Computed values

HSE06 run on low quartz (SiO2), interstitial chromium atom (Cr_i) (remark: a lower state may be missing; less sure for a partly filled d or f shell; the carriers may be the host's own; a charge may not be stable; the host's gap may be too narrow; this method missed its lab check) finished: (3+/2+) level relative to the valence band maximum = 0.30 eV, (3+/2+) level's depth below the conduction band minimum = 7.52 eV
HSE06 on r²SCAN+rVV10 geometries run on wz-Al0.67Sc0.33N with a cation-site Y concentration of 8.33%, (0001) film at -3% biaxial strain, one quasi-random Al28Sc16Y4N48 cell, lowest unconstrained path found for polarization reversal in 48 formula units finished: calculated electronic band gap (at the transition state) = 4.20 eV